First-principles data

BLYP gives In2H2I3Br (space group Fmm2) a calculated band gap of 1.3 eV. hybrid DFT (HSE06) predicts that Sc₂InAlN₄ (space group R3m) has a calculated band gap of 2.1 eV.